Fm-3m Au(111) on Cmcm NbB(001) by r²SCAN+rVV10 => interfacial work of separation 2.91 J/m2, minimum interfacial distance 2.21 Å, contact potential difference Φ(Au) − Φ(NbB) 1.74 eV
P63/mmc Cr2AlC(0001) on Pm-3m TbHg(111) by r²SCAN+rVV10 => interfacial work of separation 2.92 J/m2, minimum interfacial distance 2.62 Å, contact potential difference Φ(Cr2AlC) − Φ(TbHg) 0.77 eV
NiAs-type RhTe(10-10) grown on D03 LaMg3(100) by r²SCAN+rVV10 => interfacial work of separation 2.19 J/m2, minimum interfacial distance 2.68 Å, contact potential difference Φ(RhTe) − Φ(LaMg3) 1.60 eV
tetragonal MgF2(100) grown on rhombohedral Al2O3(01-12) by r²SCAN+rVV10 => interfacial work of separation 1.68 J/m2, minimum interfacial distance 1.75 Å, interfacial dipole energy 1.01 eV
P6/mmm LaGa2(0001) on P-31c Ti6O(0001) by r²SCAN+rVV10 => interfacial work of separation 3.40 J/m2, minimum interfacial distance 2.61 Å, contact potential difference Φ(LaGa2) − Φ(Ti6O) -0.45 eV
monoclinic Y2MoO6(010) grown on sulvanite-type Cu3VSe4(110) by r²SCAN+rVV10 => interfacial work of separation 0.81 J/m2, minimum interfacial distance 1.82 Å, interfacial dipole energy 0.36 eV
hexagonal Co(10-11) grown on anti-K2NiF4-type Ca4Bi2O(001) by r²SCAN+rVV10 (remark: this method failed a lab check: work of separation) => interfacial work of separation 1.66 J/m2
cubic Si(110) grown on monoclinic Lu2WO6(001) by r²SCAN+rVV10 => interfacial work of separation 2.03 J/m2, minimum interfacial distance 1.67 Å, interfacial dipole energy 1.44 eV